At the r2SCAN+rVV10 level, Ge(110) [Fd-3m] on GaAs(110) [F-43m] shows a work of separation (WoS) of 2.10 J m-2, a d_min (film–substrate) of 2.43 Å and an interface dipole of 0.140 eV. At the r2SCAN+rVV10 level, RbHoO2(10-14) [R-3m] on LaNbO4(22-1) [C2/c] shows a work of separation (WoS) of 1.22 J m-2, a d_min (film–substrate) of 2.32 Å and an interface dipole of -2.41 eV. At the r2SCAN+rVV10 with HSE06 band edges level, SnO2(100) [P42/mnm] deposited on CaO(100) [Fm-3m] shows a valence band lineup (SnO2 measured from CaO) of -2.55 eV and a conduction band lineup (SnO2 measured from CaO) of -5.01 eV. At the r2SCAN+rVV10 with HSE06 band edges level, InGa3N4(010) [Cm] [wurtzite (11-20)] deposited on ZnAl2Se4(100) [I-4] shows a valence band lineup (InGa3N4 measured from ZnAl2Se4) of 2.05 eV and a conduction band lineup (InGa3N4 measured from ZnAl2Se4) of 1.01 eV.